Calculated properties

MACE-MPA-0+D3(BJ) (machine-learned potential) gives Mg25Sn2Te27 [R3m] (far pair) a pair association energy (negative favors association) of -0.215 eV.

DFT-r2SCAN gives Mg7AlPt4 [C2] (middle pair) (remark: doubtful: the cell, or its vacuum, may be too small for this result) a pair association energy (negative favors association) of 0.028 eV.

GAM predicts that Ga3Al10Zn2P6As9 [Cm] (far pair) (remark: doubtful: it includes the strain energy of another functional's geometry) has a pair association energy (negative favors association) of 0.013 eV.

r2SCAN+D3(BJ) predicts that Bi<sub>3</sub>Sb<sub>9</sub>Se<sub>10</sub>Cl<sub>2</sub>Te<sub>6</sub> [P1] (short dopant–dopant distance) (remark: doubtful: the reference from which the result counts may be unsound) has a pair association energy (negative favors association) of -0.163 eV.

DFT-PBEsol gives Ag<sub>2</sub>In<sub>9</sub>Pb [P1] (mid pair) (remark: doubtful: the k-mesh, or the interpolation on it, may be too coarse) a pair association energy (negative favors association) of -0.058 eV.

B3LYP gives Cd2Sn4Zn2O7N [P1] (close pair) (remark: doubtful: it includes the strain energy of another functional's geometry) a pair association energy (negative favors association) of -0.661 eV.

SCAN+rVV10 predicts that Ni<sub>7</sub>AgB<sub>4</sub> [Amm2] (distant dopant pair) (remark: doubtful: it includes the strain energy of another functional's geometry) has a pair association energy (negative favors association) of -0.263 eV.

DFT-HSE06 predicts that Y<sub>7</sub>ScSi<sub>8</sub> [C2/m] (short dopant–dopant distance) (remark: doubtful: it includes the strain energy of another functional's geometry) has a pair association energy (negative favors association) of -0.034 eV.

DFT-HSE06 gives Nb<sub>7</sub>ReRh<sub>8</sub> [I4/mmm] (mid pair) (remark: doubtful: it includes the strain energy of another functional's geometry) a pair association energy (negative favors association) of 0.516 eV.

DFT-HSE06 predicts that Au2SiSb5Se6 [P1] (middle pair) (remark: doubtful: it includes the strain energy of another functional's geometry) has a pair association energy (negative favors association) of 0.104 eV.

DFT-PBEsol predicts that Ag<sub>4</sub>Te<sub>11</sub>SI<sub>4</sub> [P1] (distant dopant pair) (remark: doubtful: it relaxed to a cell whose proportions differ from the given one's by over 8%) has a pair association energy (negative favors association) of -0.029 eV.

DFT-PBEsol predicts that Mg<sub>7</sub>PbGe<sub>4</sub> [Imm2] (mid pair) (remark: doubtful: the cells may differ in a second way, such as a distortion that only some of them made, so their differences needn't come from the stated change) has a pair association energy (negative favors association) of -0.484 eV.

PET-OMAD-S (machine-learned potential) predicts that Ti<sub>7</sub>WSn<sub>2</sub>C<sub>4</sub>P<sub>2</sub> [Cm] (short dopant–dopant distance) has a pair association energy (negative favors association) of -0.092 eV.

DFT-HSE06 gives Mn<sub>6</sub>Co<sub>6</sub>WGe<sub>5</sub> [P-62m] (mid pair) (remark: doubtful: it includes the strain energy of another functional's geometry) a pair association energy (negative favors association) of 0.021 eV.

DFT-PBEsol predicts that TiV<sub>13</sub>Co<sub>2</sub> [Imma] (mid pair) (remark: doubtful: the cells may differ in a second way, such as a distortion that only some of them made, so their differences needn't come from the stated change) has a pair association energy (negative favors association) of -0.057 eV.

PET-OMat-S (machine-learned potential) gives Mn<sub>4</sub>InCo<sub>7</sub>Si<sub>4</sub> [Fd-3m] (distant dopant pair) a pair association energy (negative favors association) of 0.071 eV.

vdW-DF-C09 predicts that Sb12Se2Te21 [P1] (close pair) (remark: doubtful: it includes the strain energy of another functional's geometry) has a pair association energy (negative favors association) of -0.406 eV.

BLYP gives ScCu<sub>5</sub>Ga<sub>6</sub>Si [Cm] (short dopant–dopant distance) (remark: doubtful: it includes the strain energy of another functional's geometry) a pair association energy (negative favors association) of 0.084 eV.

DFT-r2SCAN predicts that TaMo<sub>3</sub>Se<sub>7</sub>Cl [P1] (mid pair) (remark: doubtful: it includes the strain energy of another functional's geometry) has a pair association energy (negative favors association) of 0.395 eV.

r2SCAN+SOC gives Zr<sub>10</sub>AlSn<sub>5</sub> [C2/m] (short dopant–dopant distance) (remark: doubtful: it includes the strain energy of another functional's geometry) a pair association energy (negative favors association) of -0.013 eV.

DFT-PBEsol predicts that Na<sub>2</sub>ZrGe<sub>2</sub>SO<sub>6</sub> [P1] (distant dopant pair) (remark: doubtful: the reference from which the result counts may be unsound) has a pair association energy (negative favors association) of 0.579 eV.

vdW-DF3-opt1 predicts that Ti4Al7Ge [P-1] (close pair) (remark: doubtful: it includes the strain energy of another functional's geometry) has a pair association energy (negative favors association) of 0.197 eV.

DFT-PBEsol gives Ge<sub>7</sub>SbSi<sub>16</sub> [Pm] (mid pair) a pair association energy (negative favors association) of 0.150 eV.

AM05 gives Sc<sub>2</sub>Mo<sub>2</sub>Cr<sub>7</sub>Co [Cmm2] (short dopant–dopant distance) (remark: doubtful: it includes the strain energy of another functional's geometry) a pair association energy (negative favors association) of -0.150 eV.